Simulation summary

We ran PET-OMAD-S (machine-learned potential) on Al1 Ga1 Ir1 Pt1 Zr2 in Amm2 and found that its volume is 16.7 Å³ per atom.

We ran SevenNet-l3i5 (machine-learned potential) on La1 Lu1 O2 Te1 in I4mm and found that its volume is 20.4 Å³ per atom.

We ran r2SCAN on 211 MAX phase Nb2AlC and found that its volume is 14.5 Å³ per atom.

We ran PET-MAD-S 1.6 (machine-learned potential) on Ag3 Ru1 Sc4 in P4/mmm and found that its volume is 19.0 Å³ per atom.